First-principles data

Q: What does r²SCAN give for Au substituting for Ni in PdNi (P-6m2) (1 in 18) (remark: doubtful: the cells may be in different spin or electronic states, so their differences needn't come from the stated change)?
A: The electronic density of states near the Fermi level (within about 0.4 eV) is 1.125 states/eV per atom, the near-EF spin polarization is -67.96 %, the total spin moment per cell is 18.37 μB and the largest local magnetic moment (spin contribution) is 0.945 μB.

Q: What does r2SCAN+rVV10 give for a neutral vacant tungsten site (site 1 of 4) in ordered WSe1.75Te0.25 (P3m1) (supercell size: 36 atoms, reference: pure elements)?
A: The formation energy is 3.45 eV.

Q: What does PBE give for Ga2AlBi3 (I-4m2)?
A: The calculated energy band gap is 0.00 eV.

Q: What does PBEsol give for ZnSiN2 (P3m1) (remark: doubtful)?
A: The orientationally averaged electronic relative permittivity εr,∞ is 5.976.

Task: estimate the PBE result for hexagonal yttrium(III) oxide(0001) surface (P-3m1) (11.8 Å slab).
Answer: EA 2.19 eV
As measured, Y2O3 (Ia-3) has an electron affinity of 1.84 eV.

Q: What does non-SCC DFTB (tight binding) give for CSi2N4(010) surface (P2_1/m) (5.5 Å slab)?
A: The surface energy γ is 0.44 J/m².

Task: estimate the PBE result for TiSnO4 (P2_1/c).
Answer: mean Sn–neighbor distance (6 nearest neighbors) 2.111 Å and mean Ti–neighbor distance (6 nearest neighbors) 2.004 Å

Task: estimate the r²SCAN result for nickel diantimonide(010) surface (Pnnm) (6.4 Å slab) (remark: doubtful: it includes the strain energy of another functional's geometry).
Answer: surface energy γ 0.91 J/m²

Task: estimate the PBE result for neutral antisite aluminum on the ruthenium sublattice in B2 ruthenium monoaluminide (32-atom cell, Al-rich growth conditions).
Answer: formation energy -1.11 eV

Task: estimate the LDA result for GaAlO3 (R3c).
Answer: atomic volume 8.9 A^3/atom

Task: estimate the PBE+D3(BJ) result for Sb2STe2 (R3m).
Answer: frequency of the lowest Γ-point optical mode (negative values denote imaginary frequencies) 51.76 cm^-1

Q: What does PBEsol give for CaFe2P2(100) surface (I4/mmm) (3.8 Å slab)?
A: The calculated energy band gap is 0.00 eV.